First-principles data

TiMoCu2 [P4mm] | EAM (force field) (remark: doubtful: it relaxed to a cell whose proportions differ from the given one's by over 8%) | lowest optical phonon at the zone centre (negative if imaginary) 148.2 cm⁻¹
Ga3AlO6 [R3], +1.5% uniaxial strain along [0001], other dimensions held | GGA-PBEsol | static dielectric constant 14.3
orthorhombic lead difluoride, biaxial ε_∥ = +3.6%, (001) plane | GGA-PBEsol | lowest optical phonon at the zone centre (negative if imaginary) 28.44 cm⁻¹ | mean electronic relative permittivity 3.617 | long-wavelength refractive index (mean over directions) 1.902 [observed: unstrained PbF2 (Pnma): refractive index = 1.847 (at 589 nm, 9-coordinate polymorph); unstrained PbF2 (fluorite, Fm-3m): electronic permittivity = 2.9 (approximate value)]
rocksalt indium(III) nitride, keeping the HfN lattice | GGA-PBE | calculated smallest direct gap 1.546 eV [observed: unstrained InN (P63mc): band gap = 0.69 eV]
orthorhombic GaB2N2P [Amm2, No. 38] | DFT-LDA (remark: doubtful: it includes the strain energy of another functional's geometry) | formation energy -0.37 eV/atom
tetragonal Nb-Co-Pt compound NbCo2Pt [P4/mmm, No. 123] | GGA-PBEsol | density of states within about 0.2 eV of the Fermi level 0.542 states/eV per atom | mean Fermi velocity 3.058 10⁵ m/s | spin polarisation near the Fermi level -33.90 % | shear modulus (Hill average) 147.6 GPa | Young's modulus (Hill average) 373.9 GPa | elastic constant C11 429.8 GPa
L12 TaIr3 [Pm-3m], +2.25% biaxial strain in the (001) plane, other dimensions held | r²SCAN | lowest optical phonon at the zone centre (negative if imaginary) 100.1 cm⁻¹
La2LuAlO6 [C2/m], -1.2% uniaxial strain along [010] | r²SCAN | hole mass (harmonic mean over directions) 1.334 m_e | energy relative to the unstrained cell 1.420 meV/atom | uniaxial stress, positive in tension -2.792 GPa
tetragonal Ag-Cu-Au-Sn compound AgCu2AuSn2 [I4mm, No. 107] | GGA-PBE | volume 18.9 Å³/atom
monoclinic ZnAl2SiN4 [Pm, No. 6] | HSE06@PBE | calculated smallest direct gap 3.961 eV
orthorhombic NbVS5 (niobium vanadium sulfide) [Pmn21, No. 31] | r²SCAN (remark: doubtful: it relaxed to a cell whose proportions differ from the given one's by over 8%) | electron effective mass 1.26 m_e
cubic ordered Si0.625Ge0.375 [P-43m, No. 215], under biaxial strain of +2.4% in the (111) plane, other dimensions fixed | GGA-PBE | electron effective mass 0.13 m_e